DFT results

a-Ga-Zn-O (cation ratio Ga:Zn = 1:1), 21 non-hydroxyl O atoms (those within 4 Å of the defect) at an O vacancy holding two H (charge +2; as one H on metal and a hydroxyl; the missing O was bonded to 2 Ga and 1 Zn; nearest metals Ga at 1.7 Å, Ga at 1.9 Å, Zn at 2.3 Å, Zn at 2.7 Å and Ga at 3.4 Å) by DFT (r2SCAN) (remark: not checked against measurements; a learned potential made the glass; without the cell's charged background, about 0.2 eV higher per unit of positive charge) → average initial-state O 1s BE shift vs. the same atoms in the defect-free cell 0.17 eV
a-In-Ga-O (cation ratio In:Ga = 1:1), 14 O atoms (those within 4 Å of the defect) at an O vacancy (charge +2; the missing O was bonded to 1 In and 2 Ga; nearest metals Ga at 2.1 Å, In at 2.3 Å, Ga at 2.4 Å, Ga at 3.0 Å and In at 3.5 Å) by DFT (r2SCAN) (remark: not checked against measurements; a learned potential made the glass; without the cell's charged background, about 0.2 eV higher per unit of positive charge) → average initial-state O 1s BE shift vs. the same atoms in the defect-free cell 0.32 eV